Compound & Space group & Method & Remark & Result \\
\hline
ZrHf2 & I4/mmm & r2SCAN & - & reflectance (450 nm) 48 %; reflectance (550 nm) 49 %; reflectance (633 nm) 58 %; reflectance (650 nm) 60 % \\
Zn2Rh3Sb & P-3m1 & r2SCAN & metallic, and in good metals electrons carry most of the heat & electronic thermal conductivity by Wiedemann Franz at 300 K (PBEsol) 38 W/(m K); bulk over shear modulus 3.85; longitudinal sound speed 4.85 km/s; transverse sound speed 2.13 km/s; mean sound speed 2.41 km/s; Debye temperature 294 K; minimum lattice thermal conductivity 0.85 W/(m K) \\
C12H8CuN4O2 & P-1 & r2SCAN+rVV10 & - & mean Bader charge (Cu) 1.17 e; mean Bader charge (C) 0.51 e; mean Bader charge (O) -1.26 e; mean Bader charge (N) -1.39 e; mean Bader charge (H) 0.11 e \\
Ir6HfSi4 & P-6m2 & r2SCAN & metallic, and in good metals electrons carry most of the heat & bulk over shear modulus 2.62; longitudinal sound speed 5.24 km/s; transverse sound speed 2.63 km/s; mean sound speed 2.95 km/s; Debye temperature 362 K; minimum lattice thermal conductivity 0.99 W/(m K) \\
In3Tl2RbBr6 & C2/m & r2SCAN+rVV10 & - & electrons per atom (filled shells, Rb 4p) 6.0; band centre from the valence band top (filled shells, Rb 4p) -10.49 eV; electrons per atom (filled shells, Tl 6s) 1.9; band centre from the valence band top (filled shells, Tl 6s) -4.34 eV; electrons per atom (filled shells, Tl 6p) 0.8; electrons per atom (filled shells, In 5s) 1.9 \\
Y5Ru2Te2 & Cmce & r2SCAN+rVV10 & - & absorption of a small sphere in water (400 to 700 nm) 14 μm²/μm³; absorption of a small sphere in water (700 to 1350 nm) 6.5 μm²/μm³ \\
Ag2RbSbS4 & P3_221 & r2SCAN+rVV10 shifted to the HSE06 gap & - & refractive index at 589 nm (across c) 2.71; refractive index at 589 nm (along c) 2.66 \\
Pt2Sb & Cmc2_1 & r2SCAN & - & states at Fermi level with spin-orbit coupling 0.49 per eV per atom \\